Simulation summary

Sc4Ir3Ni (space group I4/mmm), Fe substituting for Ir (site 1 of 2), 1 in 12
functional: r2SCAN
substitution energy: 2.63 eV

AsS2 (space group No. 4)
functional: evGW@r²SCAN
computed widest gap near the Fermi level: 2.519 eV
computed gap between filled and empty levels: 2.519 eV

CuTiB (space group No. 63)
functional: PET-OMAD-S (machine-learned potential)
lowest optical phonon at the zone centre (negative if imaginary): 174.6 cm⁻¹

HgNO3I (space group No. 62)
functional: OFR2
remark: doubtful
hole mass (harmonic mean over directions): 6.229 m_e

Ti2WHfO8 (100) surface (space group No. 65), film thickness 9.9 Å
functional: MS-B86bl
remark: doubtful: the cells may differ in a second way, such as a distortion that only some of them made, so their differences needn't come from the stated change
density of states within about 0.2 eV of the Fermi level: 0.365 states/eV per atom

MgBaS2, slab cut parallel to the (001) plane, ~9 Å thick, indexed on the ordered crystal's axes, outermost Ba replaced by Sr
functional: PBEsol
computed band gap: 2.43 eV

Ag3Mn3VSe8 (space group R-3m)
functional: HSE06
largest spin moment on one atom: 4.279 μB

Al2CuRh2FeTi2 (space group No. 115), neutral titanium on the iron site (Ti_Fe), calculated in a cell of 32 atoms
functional: PBEsol+DMFT
largest lasting moment of a d shell in the paramagnet: 0.585 μB
largest instantaneous moment of a d shell: 1.736 μB

powellite (MoCaO4), lutetium replacing calcium (Lu_Ca), site fraction 1/8
functional: r2SCAN
lattice constant a: 5.204 Å
lattice constant c: 11.32 Å
mean distance from the doped site to its 8 nearest neighbours: 2.335 Å
change in volume per atom: -1.436 %

RbBeCl3 (space group Cmc21), (010) surface, 6.9 Å film
functional: HSE06
computed band gap: 6.45 eV

CuBC4N4 (space group No. 215), aluminum replacing boron (Al_B), site fraction 1/4
functional: r2SCAN
lattice constant a: 5.488 Å
mean distance from the doped site to its 4 nearest neighbours: 1.946 Å
change in volume per atom: 5.703 %

Sn3AgRh4Sr2 (space group No. 115), neutral tin vacancy (V_Sn) (4-fold site), calculated in a cell of 30 atoms
functional: HSE06
density of states within about 0.4 eV of the Fermi level: 0.297 states/eV per atom